Calculated properties

With LAK on r2SCAN geometries, we obtain for an O atom (bonded to 3 In; 3.08 Å from the defect) at interstitial H (charge -1; as a hydroxyl; nearest metals Ga at 2.5 Å, In at 2.6 Å, In at 2.9 Å, Ga at 3.0 Å and In at 3.1 Å) in amorphous indium-gallium oxide (3:1 In:Ga) (remark: such values missed their lab check; a learned potential made the glass; metals trap two of the electrons, and in HSE06 such forms are almost never as stable as charge +1) a ¹⁷O quadrupolar coupling constant C_Q of 3.38 MHz.